Computed values

formula  space group  case  theory  result
IrPS  P2₁3  +2.4% strain applied along the [001] axis  HSE  atomic volume 15.2 A^3/atom
ZrSnO₄  I4₁/amd  -  HSE  lowest zone-center optical phonon frequency (negative if imaginary) 79.57 cm^-1